First-principles data

| Compound | Symmetry | Functional | Remark | Energy of mixing from HfTi2GeO8 and HfTi2SiO8 in the C222 structure [meV/atom] |
|---|---|---|---|---|
| Hf<sub>2</sub>Ti<sub>4</sub>SiGeO<sub>16</sub> | I222, No. 23 | RPBE | doubtful: it includes the strain energy of another functional's geometry | -0.438 |